amorphous InGaZnO4 (cooled at 270 K/ps), O atom (bonded to 2 In and 2 Zn at 1.93 to 2.22 Å), defect-free, quenched sample 4 by r²SCAN (remark: such values missed their lab check; a learned potential made the glass) → ¹⁷O quadrupolar coupling constant C_Q 2.00 MHz, asymmetry parameter of the nuclear quadrupole interaction 0.36